Computed values

(11-20) Ta2NbWC3 surface [R3m], film thickness 7.7 Å by HSE => density of states within about 0.2 eV of the Fermi energy 0.448 states/eV per atom
Mg5In [Amm2] by r²SCAN => density of states within about 0.2 eV of the Fermi energy 0.369 states/eV per atom
Al8Si [I4/mmm] by PET-OMat-S (machine-learned potential) => lowest optical phonon frequency at Γ (imaginary shown as negative) 121.2 cm⁻¹
TiZnGa [P-6m2] by GGA-PBEsol => lowest optical phonon frequency at Γ (imaginary shown as negative) 82.52 cm⁻¹
ordered Cs0.5K0.5CdP [P-3m1] by GGA-PBEsol => bulk modulus B 33 GPa
inverse trirutile WV2O6 by r²SCAN => E_form -2.54 eV atom⁻¹
Ag7In2Ga2Sn [Cmmm], Ag-site Pt (next to 8 Ag and 4 Sn), 1 out of 14 by BEEF-vdW => density of states within about 0.4 eV of the Fermi energy 0.314 states/eV per atom
SrNiCu2Ga4 [R-3m] by AM05 => density of states within about 0.2 eV of the Fermi energy 0.357 states/eV per atom
CoPt3Cu2 [Pmm2] by HSE => theoretical band-gap energy 0.00 eV
GeS [Amm2], Ge-site Ga (4-fold site), 1 out of 12 by LDA => density of states within about 0.4 eV of the Fermi energy 0.181 states/eV per atom
Zr3AlN, (110) film, about 10 Å thick, with Ga for the outermost Al by GGA-PBEsol => mean distance to the closest neighbouring atom 2.304 angstrom, thickness between the outermost atoms 8.310 angstrom, substituent–host NN distance in the slab 2.778 angstrom
(100) Sr2Ca2Bi2S surface [I4/mmm], film thickness 5.2 Å by PET-MAD-S 1.6 (machine-learned potential) => surface formation energy 0.50 J m-2
Ti2MnRh2CuGa2 [P-4m2], neutral Rh-on-Cu antisite, 32-atom cell, from the pure elements by HSE (remark: doubtful: it includes the strain energy of another functional's geometry) => ΔE_f -1.71 eV
CoTeI [C2/m], freestanding sheet, 3-layer slab by HSE => theoretical band-gap energy 1.23 eV
SnGe4SiN8 [F-43m], neutral O interstitial, 28-atom cell, from the pure elements by LAK (remark: doubtful: it includes the strain energy of another functional's geometry) => ΔE_f 0.82 eV
SrIr2In9 [P6/mmm], neutral Ir vacancy defect, pure-element reservoirs, 36-atom supercell by HSE (remark: doubtful: it includes the strain energy of another functional's geometry) => ΔE_f 1.64 eV